Simulation summary

silicon monoselenide in Cmc2₁, #36 was studied in DD-r²SCANH with spin-orbit coupling, where its excess of the least direct gap over the band gap by DD-r2SCANH equals 0.08 eV. YMg₂Cr₃S₈ in R3̄m, #166 (temperature: 300) was studied in PBEsol (remark: without scattering by spins), where its lattice thermal conductivity in its best direction at 300 K by the Boltzmann equation in PBEsol equals 8.96 W/(m K), its mean lattice thermal conductivity with one isotope of each element at 300 K by the Boltzmann equation in PBEsol equals 8.53 W/(m K), its lattice thermal conductivity along a at 300 K by the Boltzmann equation in PBEsol equals 8.20 W/(m K), its lattice thermal conductivity along b at 300 K by the Boltzmann equation in PBEsol equals 8.20 W/(m K) and its lattice thermal conductivity along c at 300 K by the Boltzmann equation in PBEsol equals 8.96 W/(m K). RbMgAlF₆ in Imma, #74 was studied in r²SCAN+rVV10, where its density equals 3.41 g/cm³, its energy above competing phases equals -12 meV/atom and its cohesive energy equals 5.07 eV/atom. the bismuth-II(111) surface was studied in r²SCAN+rVV10, where its work function equals 4.11 eV. Experiment gives Bi (R-3m) a work function of 4.23 eV ((111) face). ordered Sc₂Te₂.₅S₀.₅ in C2/m, #12 was studied in r²SCAN+rVV10, where its computed band gap equals 0.00 eV. Sc3MgRu2 in P4/mmm was studied in PBEsol, where its computed band gap equals 0.00 eV. Ba₂ScAs₂ in Ibam, #72 (wavelength: 633, thickness: 10) was studied in PBEsol, for the best-conducting or the mean polarisation (remark: above a zero of ε1 at 0.87 eV that is too damped to count), where its energy of the lowest plasmon for the best-conducting or the mean polarisation equals 9.74 eV. Ag2MgSiTe4 in I-4 (temperature: 300) was studied in Boltzmann equation in r²SCAN, where its mean lattice thermal conductivity at 300 K by the Boltzmann equation in r2SCAN equals 1.01 W/(m K), its lattice thermal conductivity in its worst direction at 300 K by the Boltzmann equation in r2SCAN equals 1.00 W/(m K), its ratio of the best direction's lattice thermal conductivity to the worst's at 300 K by the Boltzmann equation in r2SCAN equals 1.01, its mean width of the phonons, as a share of their frequency, at 300 K by the Boltzmann equation in r2SCAN equals 4.01 % and its share of the lattice thermal conductivity that is tunnelling between modes at 300 K by the Boltzmann equation in r2SCAN equals 8.52 %. Within r2SCAN, the Ag₂HgSiSeS₃(010) surface in Pc, #7 is found to have a surface energy of 0.17 J/m2. Within PBEsol, Ba2Pd in Pnma is found to have a volume of 35.0 Å³/atom. Tl₂Sn₂S₅ in C2/c, #15 (wavelength: 355, thickness: 2000, diameter: 80, bias: 5, gap: HSE06, bands: semilocal, electron mobility: 20, hole mobility: 1.5, permittivity: 10, shift: 1.25) was studied in a photodiode's simulation (drift-diffusion from r²SCAN+rVV10 and HSE06, with an input set by hand) (remark: with an input set by hand), where its photodiode bandwidth equals 0.20 GHz, its quantum efficiency at 355 nm equals 39 %, its bandwidth-efficiency product equals 0.08 GHz and its saturation current density equals 55.1 A/cm². the Ru₂Al₃(0001) surface in P3̄m1, #164 was studied in r2SCAN, where its surface energy equals 1.93 J/m2. ThTa₂O₇ in Imma, #74 was studied in r²SCAN+rVV10, where its formation energy equals -3.38 eV/atom. HfCu₂ in I4/mmm, #139 was studied in r2SCAN, where its formation energy equals -0.12 eV/atom. Within HSE06+D3, Sb₄S₃ in Pnma, #62 is found to have a computed band gap of 1.87 eV. Within r²SCAN+rVV10, the ordered GaAs₀.₇₅P₀.₂₅(100) surface in P4̄3m, #215 is found to have a surface energy of 1.24 J/m2. antiperovskite La3AlN in Pm-3m was studied in r²SCAN+rVV10, where its magnetic moment equals 0.00 μB/atom. the H₃O₂(001) surface in C2/c, #15 was studied in r²SCAN+rVV10, where its surface energy equals 0.47 J/m2. Fe₂O(SO₄)₂ in Cmce, #64 was studied in r²SCAN+U, where its largest atomic moment equals 3.71 μB, its magnetisation equals 0.00 T and its lead of parallel spins over the best other order equals -197 meV per magnetic atom. Sr₃AlN₃ in P6₃/m, #176 was studied in HSE06, where its lattice thermal conductivity in its best direction at 300 K by the Boltzmann equation in HSE06 equals 6.58 W/(m K) and its rise in the lattice thermal conductivity in HSE06 at 300 K with one isotope of each element equals 0.3 %. FeCuAl in P4/nmm, #129 was studied in r2SCAN, where its share of the positive part of the expansion at 300 K that modes with a negative Grüneisen parameter cancel, by r2SCAN equals 0.00 %, its mean linear thermal expansion at 300 K in the full quasi-harmonic approximation by r2SCAN equals 14.6 10⁻⁶/K and its mismatch between 21 × 10⁻⁶/K and the mean linear thermal expansion at 300 K by r2SCAN equals 7.4 10⁻⁶/K. Within r2SCAN, NaSmTe₂ in R3̄m, #166 (remark: 4f moments left out) is found to have a magnetic moment of 0.00 μB/atom. Within r2SCAN, tricalcium aluminate in I4/mmm, #139 (remark: the crystal is unstable) is found to have an energy given off in reacting with ice of 0.67 eV per molecule. Within PBEsol, alpha-Fe₆Ga₅ is found to have a mean spin polarisation of a current that phonons alone scatter of 81 %, a largest spin polarisation along any direction of a current that phonons alone scatter of 88 %, a size of the mean spin polarisation of a current that phonons alone scatter of 81 % and a phonon-limited resistivity at 300 K along the best direction of 68.69 μΩ cm.